Hf2Pt2Se7S, freestanding sheet
functional: DFT (PBEsol)
mean distance to the nearest neighbour: 2.532 Å
height between the outermost atoms: 3.457 Å
lattice constant a: 3.690 Å
lattice constant b: 12.21 Å
mean distance from Se to its 3 nearest neighbours: 2.587 Å
mean distance from S to its 3 nearest neighbours: 2.449 Å

PbSb2Te4 (R-3m)
functional: rev-vdW-DF2
volume: 33.2 Å³/atom

Al2PAs (R3m), (11-20) surface, 11.8 Å film
functional: hybrid DFT (HSE06)
calculated band gap: 1.75 eV

β-cobalt(001) surface, 8.7-Å-thick slab
functional: vdW-DF-cx
density of states within about 0.2 eV of the Fermi level: 1.213 states/eV per atom
spin polarisation near the Fermi level: -74.82 %
largest spin moment on one atom: 1.819 μB

La3LuO6(11-20) surface (P3m1), 7.7-Å-thick slab
functional: DFT (PBE)
surface energy: 0.87 J/m2

Cd3Mg4ZnS5Se3 (Cm)
functional: DFT (PBE)
hole mass (harmonic mean over directions): 0.575 m_e
energy of mixing from Cd3Zn5S5Se3 and Cd3Mg5S5Se3 in the Cm structure: -0.723 meV/atom

Au8Pb3Ge (P-4m2)
functional: DFT (PBEsol)
highest zone-centre vibration of the computed cell: 196.1 cm⁻¹

BaPtSb (P-6m2), substitutional Pb impurity at the Sb site, 1-in-8 replacement
functional: DFT (PBEsol)
substitution energy: 1.25 eV

AlCl3, neutral Al vacancy in a sheet, 32-atom cell, Al-rich
functional: DFT (r2SCAN)
formation energy: 8.92 eV

InAlN2(11-20) surface (P3m1), 5.0-Å-thick slab
functional: revPBE+D3(BJ)
ionization energy: 5.03 eV

Cu2Sb (dicopper antimonide), slab model of the (001) surface, ca. 12 Å thick
functional: vdW-DF-cx
work function: 4.63 eV

L12 PtNi3 (Pm-3m)
functional: DFT (PBE)
net magnetic moment: 0.63 μB/atom
experimental value: saturation moment per atom 0.38 μB (Cu3Au type (L1_2), ordered, annealed, ordered; extrapolated to 0 K)

In2CS (R3m)
functional: DFT (PBE)
lattice constant a: 3.849 Å
lattice constant c: 20.16 Å
density: 5.271 g/cm³
mean distance to the nearest neighbour: 2.299 Å
shortest distance between two atoms: 2.179 Å

HfTa2C3 (Immm)
functional: DFT (r2SCAN)
density of states within about 0.4 eV of the Fermi level: 0.262 states/eV per atom

rocksalt lithium chloride(110) surface (Fm-3m), 3.6-Å-thick slab
functional: HSE06@PBE
ionization energy: 8.02 eV

LiI (Fm-3m), (110) surface, 8.4 Å film
functional: LAK
ionization energy: 6.13 eV
experimental value: LiI (Fm-3m): ionisation energy 7.3 eV (photoemission threshold)

CdMgZnO3 (Cm)
functional: DFT (PBE)
density: 5.045 g/cm³
mean distance to the nearest neighbour: 2.029 Å
lattice constant a: 12.49 Å
lattice constant b: 3.392 Å
lattice constant c: 8.002 Å
β of the conventional cell: 103.8 °

CdBiS2Br (C2/m), (100) surface, 6.6 Å film
functional: HSE06@PBE
calculated band gap: 1.78 eV

Y3TlZnAsP3 (R3m)
functional: PET-OMat-S (machine-learned potential)
shear modulus (Hill average): 10.68 GPa
Young's modulus (Hill average): 29.42 GPa
highest zone-centre vibration of the computed cell: 292.2 cm⁻¹
energy of mixing from Y3TlZnP4 and Y3TlZnAs4 in the P-43m structure: -1.253 meV/atom

alpha-PbO2-type GeO2 (Pbcn), Ag substituting for Ge, 1 in 8
functional: DFT (PBEsol)
net spin moment of the cell: 1 μB
largest spin moment on one atom: 0.343 μB

SnGe3 (C2/m)
functional: DFT (PBE)
remark: doubtful: it includes the strain energy of another functional's geometry
formation energy: 0.07 eV/atom

Ti2GeSiO8 (C2)
functional: DFT (r2SCAN)
mean electron effective mass: 3.90 m_e

Hf3ZrAl12 (Amm2)
functional: SevenNet-0 (machine-learned potential)
volume: 17.3 Å³/atom

wurtzite zinc sulfide(11-20) surface, 3.8-Å-thick slab
functional: DFT-LDA
ionization energy: 6.56 eV
experimental value: ZnS (phase not stated): ionisation energy 7.5 eV